Calculations on Sc2IrPt in P4/mmm with DFT (LDA) (remark: doubtful) yield a density of states within about 0.2 eV of the Fermi energy of 0.472 states/eV per atom.
Calculations on TiPt2Cu (110) in P4/mmm (9.1 Å thick film) with optB88-vdW yield a density of states within about 0.2 eV of the Fermi energy of 0.397 states/eV per atom.
Calculations on Ag3SiTe4 (100) in I-42m (15.4 Å thick film) with hybrid DFT (HSE06) yield a density of states within about 0.2 eV of the Fermi energy of 0.298 states/eV per atom.
With hybrid DFT (HSE06), we obtain for Nb5Mo4Ru (110) in P4/mmm (6.8 Å thick film) a density of states within about 0.2 eV of the Fermi energy of 0.828 states/eV per atom.